Computed values

Mo2WZr (Fm-3m) by PBEsol+DMFT => largest screened d-shell local moment in the paramagnetic phase 0.050 μ_B, largest instantaneous d-electron local moment 1.748 μ_B, quasi-particle mass in units of the bare band mass 1.068
Na2Rh (Fm-3m) by PBEsol+DMFT => largest screened d-shell local moment in the paramagnetic phase 0.898 μ_B, largest instantaneous d-electron local moment 1.041 μ_B, quasi-particle mass in units of the bare band mass 7.815
Fe2MgO3 (C2/m) by PBEsol+DMFT (remark: not the ground state) => largest screened d-shell local moment in the paramagnetic phase 3.850 μ_B, largest instantaneous d-electron local moment 3.869 μ_B
IrSi2Ti2 (Immm) by PBEsol+DMFT => largest screened d-shell local moment in the paramagnetic phase 0.160 μ_B, largest instantaneous d-electron local moment 1.638 μ_B, quasi-particle mass in units of the bare band mass 1.139